DFT results

P42/nmc HfO2(001) on R-3m BaNiF6(10-10); r2SCAN+rVV10 with HSE06 band edges; valence-band edge of HfO2 above that of BaNiF6: 2.27 eV; conduction-band edge of HfO2 above that of BaNiF6: 4.59 eV
Ir3Co on top of HfO2; r2SCAN with HSE06 band edges (remark: a learned potential made the glass; doubtful); p-type barrier height: 3.18 eV
Sr0.5Ca0.5SnO3/LaAl0.75Y0.25O3 on SrTiO3(001); a dielectric-dependent hybrid with spin–orbit coupling (remark: this method failed a lab check: barrier for electrons); conduction-band edge of LaAl0.75Y0.25O3 above that of Sr0.5Ca0.5SnO3: 2.09 eV
TiSi2(010) [Cmcm] grown on BaWO4(001); r2SCAN+rVV10 (remark: this method failed a lab check: work of separation); work of separation (WoS): 1.39 J/m²
Pt(111) grown on NdCuS2(001), lattice match 2; r2SCAN+rVV10; shortest nearest-neighbour distance across the interface: 2.22 Å; interface dipole: 0.876 eV
NiAl(110)/Ta2C(0001) (anti-CdI2 type); r2SCAN+rVV10; interfacial cleavage energy: 4.43 J/m²; work of adhesion (limited to the metal's work of cohesion): 4.00 J/m²; equilibrium contact angle: 0 degrees; film–substrate separation: 2.15 Å
Pt(100) grown on CuGaO2(01-12); r2SCAN+rVV10 (remark: this method failed a lab check: work of separation); work of separation (WoS): 1.78 J/m²
Au(111) contact to BiNbO4(010); r2SCAN+rVV10 with HSE06 band edges (remark: this method failed a lab check: a barrier's change between two metals on one substrate); n-type barrier height: 2.51 eV; p-type barrier height: 1.64 eV